Calculated properties

Compound & Symmetry & System & Theory & Remark & Result \\
\hline
O interstitial in amorphous InGaZnO$_{4}$ (cooling rate 3 K/ps) & - & at a site where it rests at charge 0 as a peroxide ion, with O bonded to Zn at 2.08 Å, Ga at 2.20 Å, Zn at 2.21 Å, and O bonded to Ga at 1.93 Å, In at 2.20 Å & r²SCAN & a learned potential made the glass; not checked against measurements, and a related check on crystals missed; a single hole may be bound too weakly; one site in one model & correlation energy U 0.30 eV \\
bare AlN (10$\bar{1}$0) substrate & - & surface Al atom (bonded to H and 3 N; 0.1 Å above the adsorbate-free surface's top heavy atom) beside reacted SiH4 (split into SiH3 (on N) and H (on Al)), at a coverage of 1.08/nm² & r²SCAN on r²SCAN+rVV10 geometries & other products may be lower & ground-state Bader charge of Al 2.36 e; Bader atomic charge q(Al) in the core-hole final state, hole charge counted 2.54 e \\
amorphous In-Ga oxide (In:Ga = 3:1) & - & O atom (bonded to 3 In; 3.39 Å from the defect) at interstitial H (charge -1; as H on metal; nearest metals In at 1.9 Å, In at 2.0 Å, Ga at 3.0 Å, In at 3.1 Å and In at 3.4 Å) & HSE06 on r²SCAN geometries & such values missed their lab check; a learned potential made the glass; usually not the lowest form at this charge; includes a lasting rearrangement of the glass & ¹⁷O C_Q 5.09 MHz \\
theta-CuAl2 & I4/mcm & Hf on Cu's site & r²SCAN & not checked against measurements & algebraically smallest eigenvalue of P$_{ij}$, the elastic dipole tensor (positive if the crystal expands) 13.1 eV; intermediate eigenvalue of the elastic dipole tensor (positive for lattice expansion) 13.1 eV; P$_{1}$ (elastic dipole principal values ordered P$_{1}$ ≥ P$_{2}$ ≥ P$_{3}$, positive for dilatation of the crystal) 17.0 eV \\
gas-phase ion-pair formation e⁻ + SiH2(NMe3) → SiH2⁻ + NMe3⁺ + e⁻ & - & - & ωB97M-V//ωB97X-D3(BJ) & not checked against measurements & minimum energy thermochemically required for the reaction at 0 K 8.11 eV \\
the reaction Ta(N(CH3)2)N* → TaN* + N(CH3)2* on N-terminated ε-TaN(10-11) & - & - & harmonic transition-state theory on r²SCAN+rVV10//rev-vdW-DF2 & the same calculation in rev-vdW-DF2 missed its lab check on barriers; may include the slab's own magnetism & log10 of the forward rate constant in s⁻¹ at 200 °C 5.5; log10 of the forward rate constant in s⁻¹ at 300 °C 6.7; log10 of the forward rate constant in s⁻¹ at 400 °C 7.5; 300 °C reverse rate constant per site at unit coverages, log10(k/s⁻¹) 9.0 \\
bare Cu(111) & - & reaction Hf(NEtMe)4 → C12H31HfN4* + H* (by C-H scission; Hf(NEtMe)4 = tetrakis(ethylmethylamido)hafnium) at a full inhibitor layer of 3-hexyne (bound by hexyne → C6H9* + ½ H2; 2.7 per nm²), 1.48 nm² cell, gas at 10 Pa & transition-state theory on optB88-vdW//r²SCAN+rVV10 & not checked against measurements; an unconfirmed saddle; the inhibitors move aside, over an unknown barrier; with estimated vibrations & Arrhenius parameter E$_{a}$ for the rate constant from the adsorbed state at 250 °C 1.47 eV; lg(k/s⁻¹) for the reaction starting from the adsorbed state, 250 °C -1.8; log10 of the probability of reaction per gas-surface collision at 250 °C -13.3 \\
(001) silicon with HfO$_{2}$ over a nitrogen-containing SiO$_{2}$ interlayer & - & O atom (bonded to 2 Si at 1.64 to 1.69 Å with an angle of 144°; 3.4 Å from the defect's centre; 1.2 Å into the amorphous SiO2 from the Si/SiO2 interface at the channel's lower face) at a Si dangling bond (backed by three Si) (charge 0; spin moment 1 μB; 0.5 Å into the Si from the Si/SiO2 interface at the channel's lower face) in a stack & r²SCAN ΔSCF on HSE06 geometries & atoms' shifts narrowly missed their lab check; one small model of the interface; the mean of any spin-split line & O 1s core-level shift relative to the mean binding energy inside the defect-free amorphous SiO$_{2}$ on the channel's upper face -0.23 eV \\
Mn on W's site beside an adatom of H in free-standing monolayer 2H-WS2 & - & - & rev-vdW-DF2 & such values missed their lab check & transition level ε(0/1−) measured from the VBM 1.50 eV; transition level ε(0/1−) measured down from the CBM 0.36 eV; CTL (0/-1) w.r.t. vacuum -4.43 eV; transition level ε(1−/2−) measured from the VBM 2.84 eV; transition level ε(1−/2−) measured down from the CBM -0.98 eV; CTL (-1/-2) w.r.t. vacuum -3.09 eV \\
SiH$_{2}$I(ads) → SiHI(ads) + H(ads) on Si-terminated C54-phase TiSi$_{2}$(111) & - & - & rev-vdW-DF2 & not checked against measurements & reaction energy E$_{rxn}$, non-interacting separate adsorbates -0.16 eV \\
aqueous conversion of [In(NH3)2(H2O)4]³⁺ (octahedral, singlet) to [In(NH3)2(H2O)5]³⁺ (pentagonal bipyramidal, singlet) & - & balancing H2O in the liquid state & LC-ωPBE-D3(BJ)/SMD//B3LYP-D4 with no outer waters & not checked against measurements & standard Gibbs free energy change at 25 °C 16.8 kJ/mol \\
amorphous In-Zn oxide (In:Zn = 2:1) & - & Zn atom (bonded to 4 O; 2.76 Å from the defect) (the higher in coupling of 2 such) at an O vacancy holding two H (charge +2; as one H on metal and a hydroxyl; the missing O was bonded to 2 In and 2 Zn; nearest metals In at 2.0 Å, Zn at 2.1 Å, In at 2.7 Å, Zn at 3.3 Å and Zn at 3.4 Å) & LAK on r²SCAN geometries & such values missed their lab check; a learned potential made the glass & ⁶⁷Zn NQCC (C_Q) 21.9 MHz \\